DFT results

compound & space group & system & theory & a [Å] & cell parameter along the b axis [Å] & c lattice constant [Å] & average distance from the dopant site to its 6 nearest neighbors [Å] & relative change in mean atomic volume [%] \\
\hline
orthorhombic O$_5$Ta$_2$ & Pmmn & In-for-Ta substitution, 25% In-doped & DFT-PBEsol & 3.850 & 13.40 & 3.889 & 2.205 & 3.823 \\